{"formula": "Tm3Os", "sg": "Pnma, no. 62", "xc": "linear response in r2SCAN", "e-ph coupling parameter λ from the r²SCAN meta-GGA": 0.41}
{"formula": "YZrAl6", "sg": "P4/mmm", "xc": "linear response in r2SCAN", "e-ph coupling parameter λ from the r²SCAN meta-GGA": 0.31}
{"formula": "ScNbC2", "sg": "R-3m, no. 166", "xc": "linear response in r2SCAN", "e-ph coupling parameter λ from the r²SCAN meta-GGA": 0.29}
{"formula": "Ti2NbCN2", "sg": "P6_3mc, no. 186", "xc": "linear response in r2SCAN", "e-ph coupling parameter λ from the r²SCAN meta-GGA": 0.85}
{"formula": "Ba6IrAu", "sg": "C2, no. 5", "xc": "linear response in r2SCAN", "e-ph coupling parameter λ from the r²SCAN meta-GGA": 0.14}
{"formula": "TlBaCu4Se4", "sg": "Cmmm, no. 65", "xc": "linear response in r2SCAN", "e-ph coupling parameter λ from the r²SCAN meta-GGA": 0.37}
{"formula": "LaNiGa2", "sg": "C2/m, no. 12", "xc": "linear response in r2SCAN", "e-ph coupling parameter λ from the r²SCAN meta-GGA": 0.85}
{"formula": "V3MoN4", "sg": "P-6m2, no. 187", "xc": "linear response in r2SCAN", "e-ph coupling parameter λ from the r²SCAN meta-GGA": 0.13}
{"formula": "Cu4Se5S", "sg": "Pmmn", "xc": "linear response in r2SCAN", "e-ph coupling parameter λ from the r²SCAN meta-GGA": 0.71}
{"formula": "AgIn6Se7", "sg": "R-3, no. 148", "xc": "linear response in r2SCAN", "e-ph coupling parameter λ from the r²SCAN meta-GGA": 0.79}
{"formula": "Mo3C2", "sg": "C2/m", "xc": "linear response in r2SCAN", "e-ph coupling parameter λ from the r²SCAN meta-GGA": 1.35}
{"formula": "Ra8Hg4Sn3Bi", "sg": "P4/mmm, no. 123", "xc": "linear response in r2SCAN", "e-ph coupling parameter λ from the r²SCAN meta-GGA": 0.63}